Crystal & Space group & Functional & Result \\
\hline
BiLa$_2$Se & R$\bar{3}$m, No. 166 & r2SCAN+rVV10 & number of 5d electrons per lanthanum atom in filled states 2.0; number of 4f electrons per lanthanum atom in filled states 0.2; E$_F$-referenced center of mass of the occupied La 4f partial DOS -1.95 eV; number of 6s electrons per bismuth atom in filled states 1.5; E$_F$-referenced center of mass of the occupied Bi 6s partial DOS -10.78 eV; number of 6p electrons per bismuth atom in filled states 3.6 \\
Zn(OH)F & Pnma & r2SCAN & number of 2p electrons per fluorine atom in filled states 5.8; occupied F 2p band center relative to the valence band maximum -3.88 eV \\
TaSeS & R3m, No. 160 & r2SCAN+rVV10 & number of 5d electrons per tantalum atom in filled states 3.8; number of 4p electrons per selenium atom in filled states 4.3; E$_F$-referenced center of mass of the occupied Se 4p partial DOS -3.03 eV; number of 3p electrons per sulfur atom in filled states 4.4; E$_F$-referenced center of mass of the occupied S 3p partial DOS -3.57 eV \\
NbKFr$_2$Te$_4$ & I$\bar{4}$2m, No. 121 & r2SCAN+rVV10 & number of 5p electrons per tellurium atom in filled states 4.7; occupied Te 5p band center relative to the valence band maximum -1.17 eV \\
AgCu$_2$La & Cmcm, No. 63 & r2SCAN & number of 4d electrons per silver atom in filled states 9.8; E$_F$-referenced center of mass of the occupied Ag 4d partial DOS -5.14 eV \\
ZnBi$_3$Ba$_4$O$_{12}$ & Im$\bar{3}$m, No. 229 & r2SCAN & number of 3d electrons per zinc atom in filled states 9.9; E$_F$-referenced center of mass of the occupied Zn 3d partial DOS -5.84 eV; number of 2p electrons per oxygen atom in filled states 5.1; E$_F$-referenced center of mass of the occupied O 2p partial DOS -3.11 eV \\
KMn(SeO4)2 & P-1 & r2SCAN & number of 2p electrons per oxygen atom in filled states 4.9; occupied O 2p band center relative to the valence band maximum -3.51 eV \\
TaMoSe4 & P-6m2 & r2SCAN+rVV10 & number of 5d electrons per tantalum atom in filled states 3.9; number of 4d electrons per molybdenum atom in filled states 5.2; E$_F$-referenced center of mass of the occupied Mo 4d partial DOS -2.86 eV; number of 4p electrons per selenium atom in filled states 4.3; E$_F$-referenced center of mass of the occupied Se 4p partial DOS -3.26 eV \\
AlInY$_6$ & P4/mmm, No. 123 & r2SCAN & number of 4d electrons per yttrium atom in filled states 2.1; E$_F$-referenced center of mass of the occupied Y 4d partial DOS -1.21 eV; number of 5s electrons per indium atom in filled states 1.2; E$_F$-referenced center of mass of the occupied In 5s partial DOS -5.66 eV; number of 5p electrons per indium atom in filled states 2.6; E$_F$-referenced center of mass of the occupied In 5p partial DOS -1.65 eV \\
ScY$_3$La$_4$Te$_8$ & R$\bar{3}$m, No. 166 & r2SCAN+rVV10 & number of 5d electrons per lanthanum atom in filled states 2.3; number of 4f electrons per lanthanum atom in filled states 0.2; E$_F$-referenced center of mass of the occupied La 4f partial DOS -1.90 eV; number of 4d electrons per yttrium atom in filled states 2.2; number of 3d electrons per scandium atom in filled states 1.9; E$_F$-referenced center of mass of the occupied Sc 3d partial DOS -2.56 eV \\
ThPdBaTe$_3$ & Cmcm, No. 63 & r2SCAN+rVV10 & number of 5p electrons per barium atom in filled states 6.0; occupied Ba 5p band center relative to the valence band maximum -13.92 eV; number of 4d electrons per palladium atom in filled states 9.5; occupied Pd 4d band center relative to the valence band maximum -2.29 eV; number of 6d electrons per thorium atom in filled states 2.6; number of 5f electrons per thorium atom in filled states 0.6 \\
GaIr$_4$La$_2$Ge$_3$ & P$\bar{4}$m2, No. 115 & r2SCAN & number of 5d electrons per lanthanum atom in filled states 2.1; E$_F$-referenced center of mass of the occupied La 5d partial DOS -2.94 eV; number of 4f electrons per lanthanum atom in filled states 0.2; E$_F$-referenced center of mass of the occupied La 4f partial DOS -2.01 eV; number of 5d electrons per iridium atom in filled states 8.1; E$_F$-referenced center of mass of the occupied Ir 5d partial DOS -2.93 eV \\